Formula	Symmetry	System	Method	Remark	Result
gaseous Ru(EtCp)Me(CO)2	-	name: dicarbonyl(ethylcyclopentadienyl)(methyl)ruthenium	binary-encounter-Bethe (BEB) theory on Hartree-Fock orbitals with an ωB97M-V threshold	not checked against measurements	electron-impact total ionization cross section (TICS) at 10 eV 0.590 Å²; electron-impact total ionization cross section (TICS) at 12 eV 1.62 Å²
SiH$_{3}$* on F-precovered Rh(111), 11.9 F nm⁻²	-	slab cell with a surface area of 1.01 nm²	rev-vdW-DF2	this method missed its lab check on clean surfaces; an adsorbed state may be short-lived	formation energy relative to SiH$_{4}$(g) and H$_{2}$(g) -0.44 eV
reaction Ti(N(CH3)2)2Cl2* → Ti(CH3NCH2)(N(CH3)2)Cl2* + H* on Al-terminated γ-TiAl(110) precovered with 3.7 CH3CH(CH2)CH3 per nm²	-	slab cell with a surface area of 1.37 nm²	harmonic transition-state theory on rev-vdW-DF2	this method missed its lab check on clean surfaces' barriers; the barrier may be too high, as the path starts above the reactants' lowest state; the surface itself rearranges; the layer rearranges into a higher form than its reference, and a lower one may exist; may include a further rebuilding of the surface; may be too fast, as any rise to the separated fragments isn't counted	log10 of the reactive sticking probability at 300 °C, assuming no blocking by the layer -18.2
Ir(111) surface with a 1/4 ML (2×2) oxygen overlayer in fcc hollow sites	-	Sn atom (in ClSn; bonded to Cl, and to 3 Ir of the surface) of reacted SnCl4 (split into ClSn (on Ir) and 3 × Cl (on Ir)), adsorbed at a surface density of 0.98 × 10¹⁴ per cm²	r2SCAN+rVV10	other products may be lower	length of the Sn–Cl bond 2.31 angstrom; shortest Sn–Ir bond length to the surface 2.72 angstrom; maximum bond length r$_{max}$(Sn–Ir_surf) 2.73 angstrom; height h above the top non-H atom of the adsorbate-free slab 1.0 angstrom
migration of the C atom from a deeper site toward the Al-terminated (110) surface of Al$_{3}$Ta	-	θ_C = 1.4 nm⁻², IS: lowest subsurface minimum at depth ≤ 2.15 Å, FS: lowest on-surface minimum	rev-vdW-DF2	not checked against measurements	overall ΔE‡ (no ZPE correction) 1.78 eV; shift in activation energy due to zero-point vibrations -0.04 eV
amorphous SiO$_{2}$ with 4.1 OH/nm²	-	band of the Hf-O stretch of OH bonded to Hf (one mode per cell) at the reacting site after the step (O)2HfCl2* + H2O → (O)2HfCl(OH)* + HCl (earlier: HfCl4 binds at O-H and loses Cl as HCl, then the grafted group loses Cl as HCl to another O-H), 1.5 nm² per periodic cell	r2SCAN+rVV10	not checked against measurements; one small patch, and a learned potential made the glass; the product may have lower forms; less sure, as it couples to atoms that were held	infrared band strength per cell for out-of-plane polarisation 130 km/mol
zincblende ZnS	-	sulfur-on-zinc antisite defect, charge +1, Cs but nearly C2v symmetry, local vibrational mode: the 3rd highest of 3, mostly of atoms other than the defect's S, in a phonon gap	r²SCAN	its lab check passed, but had no case like this	ν$_{harm}$ 249 cm⁻¹; vibrational wavenumber in the harmonic approximation using a cell with 64 sites and a single k point 247 cm⁻¹; harmonic frequency with ³⁴S substituted for the defect's ³²S 248 cm⁻¹
AuAl$_{2}$	No. 225	ruthenium incorporated on the gold sublattice, chemical potentials bounded by the elemental phases or spontaneous vacancy formation, competing compounds not considered	RPBE on r2SCAN geometries	not checked against measurements	solution energy of Ru under Au-rich conditions, relative to bulk Ru 0.03 eV; solution energy of Ru under Al-rich conditions, relative to bulk Ru -1.22 eV
(2×1)-reconstructed Si(100) surface with one Si–OH and one Si–H per dimer, all Si–OH on the same side of the row	-	Si atom (bonded to 2 F, and to O of the surface) of intact adsorbed SiF2, adsorbed at a surface density of 0.85 × 10¹⁴ per cm²	r2SCAN+rVV10	the surface is metastable, as it has a lower form; at best metastable, as a reacted form is lower	shortest Si–F bond length 1.65 angstrom; length of the longest silicon–fluorine bond 1.66 angstrom; adsorbate–surface Si–O bond length 1.92 angstrom; height h above the top non-H atom of the adsorbate-free slab 1.1 angstrom
substitutional copper (Cu_Ga) with additional hydrogen near the a-HfO$_{2}$/a-InGaZnO$_{4}$ heterointerface	-	depth in a-InGaZnO$_{4}$ = 3.1 Å, relative to interface 1	HSE06	one site in one model; not checked against measurements	passivation reaction energy referenced to H$_{2}$ molecules, with the Fermi level at mid-gap of amorphous InGaZnO$_{4}$ (negative = exothermic) -2.75 eV
bare tetragonal SrTiO3(001), SrO-ended	-	ordered monolayer of the sulfonic acid C18H38O3S (R-SO3H → RSO3* + H*, R = octadecyl, H* on a surface anion)	optB88-vdW on rev-vdW-DF2 geometries	this kind of calculation missed its lab check	molecular areal density of lowest energy per molecule (candidates 2.2, 3.3 and 4.95) 2.20 molecules/nm²
the gas-phase reaction MoCp2 + Si(OH)(OSiH3)3 → MoH(OSi(OSiH3)3)Cp2	-	second reactant: a molecular model of a lone silanol; surface modeled: silica	PW6B95-D3(BJ)//ωB97X-D3(BJ)	not checked against measurements	activation enthalpy ΔH‡ at 298 K for the singlet pathway from isolated reactants 3.1 kJ/mol
HfZrO$_{4}$	No. 7	pair made of tantalum incorporated on the hafnium sublattice and fluorine incorporated on the oxygen sublattice, polar orthorhombic phase, Hf and Zr in alternate (001) planes, charge -1, spin 1/2, on the O site with 2 Hf and 2 Zr at a mean 2.19 Å, about C1 symmetry, nucleus: Zr with 7 O at 2.04 to 2.31 Å, 3.17 Å from the atom with the most spin	DD-PBE0 on HSE06 geometries	this charge is never the stable one	site spin magnetisation (Voronoi-cell integration) 0.099 electrons
non-crystalline TiSi$_{2}$O$_{6}$	-	reaction Ti-O + NH3 → Ti-NH2 + H-O of one molecule with one Ti-O bond, for one 1.82 Å Ti–O bond chosen for its low-energy transition state, attacked Ti coordinated by 4 O, leaving O by 2 Ti, Ti–O–Ti angle 131°	rev-vdW-DF2 on r2SCAN+rVV10 geometries	barely checked against measurements; a learned potential made the glass; other bonds change too; probably about 0.2 eV too low, to judge by coupled cluster on molecules; the search is unsure in glasses with a metal; a higher saddle may lie on the way	transition-state energy relative to the gas-phase molecule and pristine glass 0.10 eV; activation energy relative to the molecule's lowest-energy state next to the bond 0.96 eV
α-Al$_{2}$O$_{3}$	No. 167	pair made of zirconium incorporated on the aluminum sublattice and zinc incorporated on the aluminum sublattice, charge -1, spin 1/2, about C1 symmetry, nucleus: Zr with 6 O at 1.96 to 2.23 Å, part of the defect and with the most spin	PBEsol on HSE06 geometries	hardly checked against measurements for such a metal; the orbital term is left out, and may be large; the isotropic part lacks core polarization	⁹¹Zr anisotropic hyperfine coupling constant b (A∥ = a + 2b) 26.9 MHz
shorted capacitor of polar (Pca21) Hf0.5Zr0.5O2 (001) on Ti-ended TiN(111) and under Ir(111)	-	8 cation planes thick, ordered alloy, rock-salt TiN and fcc Ir strained to fit the film, abrupt single-domain model, polarization counted from cubic fluorite	TASK on r2SCAN+rVV10 geometries	not checked against measurements; the top electrode is strained by up to 6.9%; such voltages were far off in lab checks, mostly with the wrong sign	top-minus-bottom electron barrier asymmetry at D = 0, expressed as a voltage 1.86 V